Calculated properties

- MgZn4Ge (space group F-43m): r²SCAN nearest-neighbour spacing d(Zn–Zn) 2.58 Å, first-neighbor distance r(Mg–Zn) 3.03 Å, first-neighbor distance r(Zn–Ge) 3.03 Å
- C42H30N2O2 (space group P-1): r²SCAN+rVV10 C 2p orbital occupancy per atom 2.8, occupied C 2p band centre relative to the VBM -4.39 eV, H 1s orbital occupancy per atom 0.7, occupied H 1s band centre relative to the VBM -5.56 eV, O 2p orbital occupancy per atom 4.7, occupied O 2p band centre relative to the VBM -3.78 eV
- lithium hexachloroiridate(IV) (space group R-3, #148): r²SCAN+rVV10 net spin moment 0.11 μ_B/atom
- Hf<sub>2</sub>TiAl<sub>3</sub> (space group P6<sub>3</sub>/mmc, No. 194): r²SCAN mean Bader atomic volume of hafnium 18.4 Å^3, mean Bader atomic volume of titanium 13.2 Å^3, mean Bader atomic volume of aluminum 19.2 Å^3
- ordered YSn<sub>0.5</sub>Si<sub>0.5</sub> (space group P2<sub>1</sub>/m, No. 11): r²SCAN V<sub>zz</sub>(Sn) -14.9 ×10²¹ V/m², EFG asymmetry parameter η at the Sn site 0.55, V<sub>zz</sub>(Si) -2.93 ×10²¹ V/m², EFG asymmetry parameter η at the Si site 0.47
- ZrCo2Ge2 (space group I4/mmm): r²SCAN + SOC magnetocrystalline anisotropy coefficient 0.031 MJ/m³, magnetic anisotropy energy (MAE) 0.0070 meV per magnetic atom
- SrLa<sub>2</sub>Au (space group P4mm, No. 99): r²SCAN resistivity–mean free path product along the worst axis 33.3 ×10⁻¹⁶ Ω m², spin polarization of the current -8 %
- YCuAu (space group Cmcm, No. 63): r²SCAN real dielectric function ε<sub>1</sub>(633 nm) -0.52, ε″(633 nm) 12